Simulation summary

cubic Ru (110) surface (Fm-3m), 4.0 Å slab by PBEsol → surface energy per unit area 3.21 J/m^2
CaTi2WO8 (C2/m), (100) surface, 10.5 Å film by HSE06 → ionisation energy 7.79 eV
orthorhombic CuMoO4 (110) surface (Cmcm), 9.6 Å slab by HSE06 (remark: doubtful: differences from other cells or methods may come from unequal k-meshes, smearings or other settings) → largest local magnetic moment (spin contribution) 0.697 μB
rhombohedral SrAu6Si (10-10) surface (R-3m), 9.7 Å slab by HSE06 (remark: doubtful) → density of states N(E) averaged over approximately E_F ± 0.2 eV 0.280 states/eV per atom
hexagonal YGa2 (P6/mmm) by BEEF-vdW → density of states N(E) averaged over approximately E_F ± 0.4 eV 0.459 states/eV per atom
monoclinic Sc6Ge2PTe3 (010) surface (C2/m), 11.8 Å slab by LDA → workfunction 4.19 eV
trigonal Nb2W4Mo3 (P-3m1) by PET-OMAD-S (machine-learned potential) → elastic stiffness coefficient c44 98.45 GPa, Voigt-Reuss-Hill Poisson ratio ν_VRH 0.337, v_L (polycrystal) 5.164 km/s, v_t (polycrystal) 2.562 km/s, elastic-constant Debye temperature T_D 340.3 K
cubic perovskite SrFeO3 (Pm-3m), Nb substituting for Sr, 1 in 8 by PBEsol (remark: doubtful) → near-E_F spin polarization -40.69 %
orthorhombic ZrAg4 (001) surface (Immm), 14.5 Å slab by HISS → calculated electronic band gap 0.00 eV
tetragonal Ir4CuAl5 (110) surface (P4/mmm), 8.4 Å slab by HISS → workfunction 5.15 eV
CoI2O6 (P21), N substituting for O (site 1 of 6), 1 in 24 by PBE0 → calculated ε(lowest unoccupied) − ε(highest occupied) 3.118 eV, cell spin magnetic moment 13 μB, largest local magnetic moment (spin contribution) 2.880 μB
Sr3Sn5 (Cmcm), Ga substituting for Sn (11-fold site), 1 in 20 by PBEsol → density of states N(E) averaged over approximately E_F ± 0.4 eV 0.407 states/eV per atom
cubic Na3AuIn2 (Fd-3m), neutral In-on-Au antisite, 24-atom supercell by PBEsol → density of states N(E) averaged over approximately E_F ± 0.4 eV 0.348 states/eV per atom
tetragonal RuIrCu (P4/nmm) by HSE06 → calculated electronic band gap 0.00 eV
tetragonal ScPt2Zn (I-4m2), neutral Pt-on-Sc antisite, 36-atom supercell by SOGGA → density of states N(E) averaged over approximately E_F ± 0.4 eV 0.413 states/eV per atom
Ge4Te3SSe4 (P1) by rev-vdW-DF2 → cell volume per atom 29.4 Å3/atom